DFT results

Q: What does PBEsol give for a (100) slab of ZrRhAg2 [I4/mmm, No. 139] (7.6 Å thick film)?
A: The WF is 4.32 eV.

Task: estimate the r²SCAN result for a Zr-on-Hf substitution (ZrHf) (next to 1 C and 4 N) in Hf8C3N4 [C2/m, No. 12] (1/16 substitution).
Answer: mean density of states in a window of roughly ±0.4 eV centred on EF 0.234 states/eV per atom

Task: estimate the PBEsol result for the (11-20) surface of HfTaNb2C4 [R3m] (7.9 Å film).
Answer: WF 3.78 eV

Task: estimate the PBEsol result for a (100) slab of TaFePt2 [I4/mmm, No. 139] (7.7 Å thick film).
Answer: mean density of states in a window of roughly ±0.2 eV centred on EF 0.973 states/eV per atom, spin polarisation in the vicinity of the Fermi level -13.06 % and maximum atom-resolved spin moment 2.882 μ_B

Q: What does SevenNet-0 (machine-learned potential) give for the (10-10) surface of Zn3S2Se [P31m] (11.5 Å film)?
A: The specific surface energy is 0.35 J/m².

Q: What does r²SCAN give for MgMnZn4Se6 [P-6, No. 174] (remark: doubtful: the cell and its end members may not have kept one structure)?
A: The energy of mixing ΔE_mix (reference states: MgMn5Se6 and MgZn5Se6, both in space group P-62m) is 5.848 meV atom⁻¹.

Task: estimate the r²SCAN result for neutral antisite Ga on the Ge sublattice (GaGe) (site 3 of 3) in La2Cu3GaGe4 [P-4m2, No. 115] (periodic cell with 30 atoms).
Answer: average outward movement of the atoms coordinating the defect site -0.013 Å and maximum displacement of a host atom from its unrelaxed position 0.050 Å

Q: What does LDA give for L21 ScPd2Al?
A: The mean density of states in a window of roughly ±0.4 eV centred on EF is 0.525 states/eV per atom.

Task: estimate the PBEsol result for Ti substituting for W in hexagonal WO3 [P6/mmm] (16.7% Ti) (remark: doubtful: the moment doesn't fit the electron count, so bands are partly filled on this k-mesh).
Answer: total spin moment per cell 1.752 μ_B and maximum atom-resolved spin moment 0.185 μ_B

Task: estimate the LDA result for HfZrVSe6 [R3, No. 146] (remark: doubtful: it includes the strain energy of another functional's geometry).
Answer: energy of mixing ΔE_mix (reference states: Zr2VSe6 and Hf2VSe6, both in space group R-3) 0.048 meV atom⁻¹

Q: What does PBEsol give for BaCa3Zn4Sn4 [C2/m, No. 12]?
A: The mean atomic volume is 25.2 Å^3/atom.

Q: What does PBEsol give for Mn substituting for Al in B2 RuAl [Pm-3m] (1 in 16) (remark: doubtful)?
A: The total spin moment per cell is 2.271 μ_B.